DFT results

Calculations on polar orthorhombic (Pca21) Hf0.5Zr0.5O2 with Ca on 6.25% of the cation sites and compensating vacancies on 3.12% of the O sites ((111) film at +2% biaxial strain, one quasi-random Hf15Zr15Ca2O62 cell, uniform polarization reversal with the polar and spacer layers swapping roles) with HSE06 on r2SCAN+rVV10 geometries (remark: not checked against measurements) yield a switching barrier of 33.1 meV per formula unit.
Calculations on SiH2(NHtBu)2 adsorbed on bare β-Si3N4(0001) (coverage 0.67 per nm², reacted: split into SiC8H19N2 (on N and Si), H (on Si) and 2 × H (on N), 1 Si-H and 2 N-H bonds opened) with rev-vdW-DF2//r2SCAN+rVV10 (remark: not checked against measurements; the surface is metastable, as it has a lower form; other products may be lower) yield a reactive adsorption energy from the gas (negative if exothermic) of -6.42 eV.
Calculations on H_i at the As core of the Lomer edge dislocation in gallium arsenide (space group F-43m, #216) (Burgers vector 1/2⟨110⟩, line along ⟨110⟩, glide plane (001), core structure: 5/7 ring, one defect per 16.0 Å of line) with DFT-r2SCAN (remark: this method missed its lab check in Si; may be much too strong, as the cell's other dislocations add to the shear; the clean dislocation would itself be charged; includes the potential of a charged line, which depends on the cell; the crystal between the cell's cores is strongly sheared) yield a binding energy to the dislocation (positive if they attract, Fermi level 47% of the way up the gap, charge -1 at the core and +1 in the bulk) of 0.93 eV.
Calculations on the band of the bend of CH bonded to two C and Hf (the 6th highest in wavenumber of 6 such; 6 modes per cell) at the reacting site after the step O-H* + HfCp2Me2 → O-Hf(C5H5)2Me* + CH4 on (101) surface of α-cristobalite SiO2 with 4.9 Q³ silanols/nm² (supercell cross-section 1.6 nm²) with DFT-PBEsol (remark: not checked against measurements; the product may have lower forms) yield an infrared intensity (per cell, field normal to the surface) of 59 km/mol.
With r2SCAN on HSE06 geometries, we obtain for a lanthanum atom occupying a zirconium lattice site in zircon (ZrSiO4) (charge +1, spin 1, about C1 symmetry, nucleus: La with 8 O at 2.30 to 2.60 Å, part of the defect, 4.86 Å from the atom with the most spin) (remark: the defect's images may have set the spin's place) a net spin on the atom (in its Voronoi cell) of 0.013 electrons.
Calculations on N on O's site next to Na on Mg's site in MgO (space group Fm-3m) (charge +1, spin 1/2, about Cs symmetry, nucleus: O with 6 Mg at 2.09 to 2.17 Å, 2.7 Å from the atom with the most spin, mean of 2 alike) with r2SCAN on HSE06 geometries (remark: this charge is never the stable one) yield a net spin on the atom (in its Voronoi cell) of 0.031 electrons.
With HSE06 on r2SCAN geometries, we obtain for a Zn atom (bonded to 4 O; 2.65 Å from the defect) at an O vacancy (charge 0; the missing O was bonded to 2 In and 2 Zn; nearest metals In at 1.6 Å, Zn at 1.9 Å, In at 2.2 Å, Zn at 2.7 Å and In at 3.8 Å) in amorphous In-Zn oxide (In:Zn = 5:1) (remark: such values missed their lab check; a learned potential made the glass; it may ionize in a larger cell) a quadrupole coupling C_Q of ⁶⁷Zn of 37.2 MHz.
With transition-state theory on RPBE with r2SCAN+rVV10's prefactor, we obtain for an adsorbed Al monomer at a type-B step (triangular microfacet) on Au(111) (remark: the same calculation in r2SCAN+rVV10 missed its lab check on barriers; the adatom is metastable, as it's lower once it enters or rearranges the surface; the prefactor is assumed, and may be tenfold off; only a scale, as the barrier is under 3 kT) a rate per path of descending the step by exchange (25 °C) of 3.3e+12 s⁻¹, a rate per path of descending the step by exchange (100 °C) of 3.4e+12 s⁻¹, a rate per path of descending the step by exchange (250 °C) of 3.4e+12 s⁻¹ and a rate per path of descending the step by exchange (400 °C) of 3.5e+12 s⁻¹.